Calculated properties

| Compound | Space group | System | Theory | Remark | Result |
|---|---|---|---|---|---|
| V2SrO6(0 1 0) slab | C2/m | 3.6 Å thick layer | MS0 | - | VBM depth below vacuum 7.1 eV |
| UPO4Cl | Cmcm | - | MS-PBEl | doubtful | average DOS within approximately ±0.4 eV of the Fermi level 0.462 states/eV per atom; spin polarization around the Fermi energy 99.93 % |
| Ta2CrMo2Fe | C2/m | - | MS1 | - | average DOS within approximately ±0.4 eV of the Fermi level 0.861 states/eV per atom; spin polarization around the Fermi energy 11.67 %; maximum atom-resolved spin moment 2.192 μB |
| Cu7Au6 | R-3m | substitutional Ag on the Au site (16-fold site), 1 out of 24 | PBEsol | - | average DOS within approximately ±0.4 eV of the Fermi level 0.312 states/eV per atom |
| CoIr2Nb | P4/mmm | substitutional Fe on the Co site, 1 out of 8 | vdW-DF3-opt1 | - | average DOS within approximately ±0.4 eV of the Fermi level 0.674 states/eV per atom |
| AgScF4(0 1 0) slab | P21/c | 12.9 Å thick layer | r2SCAN+D3(BJ) | - | CBM depth below vacuum 3.9 eV |
| In5Hf4Mg(1 0 1) slab | P4/mmm | 6.1 Å thick layer | r²SCAN | - | average DOS within approximately ±0.2 eV of the Fermi level 1.006 states/eV per atom |
| Pd2PtCo3 | P3m1 | substitutional Zn on the Pd site (site 1 of 2), 25% Zn substitution | LDA | - | average DOS within approximately ±0.4 eV of the Fermi level 1.137 states/eV per atom; spin polarization around the Fermi energy -55.50 %; net spin magnetisation per cell 11.33 μB; maximum atom-resolved spin moment 1.864 μB |
| Nb5Se4 | I4/m | (110) surface, 13.9 Å film | r²SCAN | - | workfunction 3.7 eV |
| ScYAsSe | R3m | neutral Se vacancy defect, supercell of 52 atoms | r2SCAN+SOC | - | average DOS within approximately ±0.4 eV of the Fermi level 0.480 states/eV per atom |
| AlFe2(0 0 1) slab | I41/amd | 16.7 Å thick layer | HSE06 | doubtful: it includes the strain energy of another functional's geometry | surface energy per unit area 1.8 J m⁻² |
| SnZr2 | I4/mmm | - | r²SCAN | - | volume per atom 23 A^3/atom |